| formula | functional | remark | thermodynamic energy threshold E$_{thr}$ at 0 K [eV] |
|---|---|---|---|
| gas-phase dissociative electron attachment e⁻ + AsH(NEt2)2 → As(NEt2)2 + H⁻ | B2GP-PLYP-D3(BJ)//ωB97X-D3(BJ) | not checked against measurements | 2.23 |
| the gas-phase dissociative ionization e⁻ + Fe(CO)3(OH2) → Fe(CO)2(OH2)⁺ + CO + 2 e⁻ | CCSD(T)//ωB97X-D3(BJ) | not checked against measurements; a large triples correction; spin-contaminated | 7.69 |
| gas-phase dissociative electron attachment e⁻ + SbH2(NHtBu) → SbH(NHtBu) + H⁻ | B2GP-PLYP-D3(BJ)//ωB97X-D3(BJ) | not checked against measurements | 2.05 |
| gas-phase ion-pair formation e⁻ + Te(OiPr)2 → Te(OiPr)⁻ + OiPr⁺ (rearranged) + e⁻ | ωB97M-V//ωB97X-D3(BJ) | not checked against measurements | 6.11 |